MoO<sub>6</sub>Ra<sub>2</sub>Y (space group Fm-3m), biaxially strained by -1.5% in the (001) plane; GAM; theoretical energy gap 0.00 eV
Ge<sub>2</sub>Mg<sub>3</sub>PtSi<sub>3</sub> (space group P-62m); HISS; theoretical energy gap 0.00 eV
NiSiV (space group P6<sub>3</sub>/mmc); DFT-HSE06; theoretical energy gap 0.00 eV
NiPt<sub>3</sub>Ta<sub>6</sub> (space group Amm2); DFT-HSE06; theoretical energy gap 0.00 eV
CaScSeS (space group R3m); r²SCAN+SOC; theoretical energy gap 0.00 eV
Al<sub>2</sub>As<sub>4</sub>BGa (space group Pmm2); DFT-PBEsol; theoretical energy gap 0.58 eV
VZn<sub>2</sub> (space group P6/mmm); DFT (LDA) (remark: not the ground state; doubtful); theoretical energy gap 0.00 eV
Al<sub>2</sub>Mo<sub>3</sub>Nb<sub>2</sub>Ta (space group C2); DFT-r2SCAN; theoretical energy gap 0.00 eV